We ran r2SCAN on LaY2O4I (space group P4/mmm, No. 123) and found that its mean electron effective mass is 0.81 m_e.
When MgAgInGa (space group Cm, No. 8) is calculated with HSE06 (remark: doubtful: it includes the strain energy of another functional's geometry), the formation energy is -0.1 eV/atom.
When BaCaBi2O4I2 (space group Amm2, No. 38) is calculated with PBEsol, the formation energy is -1.9 eV/atom.
We ran PET-OMat-S (machine-learned potential) on Na3AuSe2 (space group R-3c) and found that its lowest optical phonon at the zone centre (negative if imaginary) is 49.81 cm⁻¹.
We ran r2SCAN on SrLaAu2P2 (space group P-3m1, No. 164) (in the unit cell of SrLaPt2P2) and found that its density of states within about 0.2 eV of the Fermi level is 0.338 states/eV per atom.
When AlB3N4 (space group P-4m2, No. 115) (uniaxial strain ∥ [110]: +1.5%) is calculated with GW (G₀W₀@HSE06), the calculated smallest direct gap is 5.280 eV.
When PdNi2Al (space group P4/mmm, No. 123) (uniaxial strain ∥ [001]: -1%) is calculated with HSE06, the calculated band gap is 0.0 eV.
We ran HSE03 on VNi (space group P4/nmm, No. 129) and found that its volume is 12 Å³/atom.
We ran r2SCAN on TiCoNiAl (space group Pmmm) and found that its volume is 12 Å³/atom.
We ran PET-OMAD-S+D3(BJ) (machine-learned potential) on MgHgS2 (space group R-3m, No. 166) and found that its volume is 23 Å³/atom.
When MgAu5As (space group P4/mmm, No. 123) is calculated with PBEsol, the volume is 18 Å³/atom.
When ScGa2AlO6 (space group R-3) is calculated with PBEsol (remark: without LO-TO splitting), the highest zone-center phonon frequency is 683 cm-1.
We ran HSE06 on YSeF (space group Pnma) and found that its formation energy is -3.1 eV/atom.
When MgHfPtZn (space group F-43m, No. 216) (+1.5% equibiaxial strain in (001), other strain components zero) is calculated with r2SCAN, the density of states within about 0.2 eV of the Fermi level is 0.440 states/eV per atom, the mean Fermi velocity is 4.597 10⁵ m/s, the energy relative to the unstrained cell is 6.410 meV/atom and the mean in-plane stress, positive in tension is 3.928 GPa.
We ran r2SCAN on Ag2CdSnS4 (space group Pm, No. 6) (uniaxial strain ∥ [100]: +4.5%) and found that its volume is 25 Å³/atom.
We ran rVV10 on InAlCl6 (space group C2, No. 5) (ε_biax = +1% in the (001) plane) and found that its calculated smallest direct gap is 3.276 eV.